DFT results

Crystal & Space group & Theory & Volume [Å³ per atom] \\
\hline
C₁₁H₁₁F₃N₂O₃S & P-1, no. 2 & r2SCAN+rVV10 & 10.1 \\
K2ZrIrO6 & Fm-3m & r2SCAN & 12.9 \\
Li₄Y₃PaSe₈ & R-3m, no. 166 & r2SCAN & 23.4 \\
K₂ZnCl₂F₂ & I4/mmm, no. 139 & r2SCAN & 19.6 \\
Tl₂InP₂S₇ & C2/m, no. 12 & r2SCAN+rVV10 & 24.8 \\
CePd₂Sn₂ & P2₁/m, no. 11 & r2SCAN & 22.5 \\
Pd₁₃S₃ & Fd-3m, no. 227 & r2SCAN & 14.8 \\
Ba₅Sr₅Ca₂ & C2/m, no. 12 & r2SCAN & 57.5 \\
Ti₃ZnIn & C2/m, no. 12 & r2SCAN & 17.4 \\
Sr₂Pd₃CuZn₄ & P-4m2, no. 115 & r2SCAN & 19.5 \\
Ti₂Ni₃PdAl₂ & P-4m2, no. 115 & r2SCAN & 13.2 \\
K₂CaMgAs₂ & P-4m2, no. 115 & r2SCAN+rVV10 & 29.4 \\
Ti2TaPd & P4/mmm & r2SCAN & 16.4 \\
Ca₂Ag₉In & R-3m, no. 166 & r2SCAN & 20.9 \\
LaCoIrGe2 & I-4m2 & r2SCAN & 18.3 \\
Ba₅La & P2/m, no. 10 & r2SCAN & 59.9 \\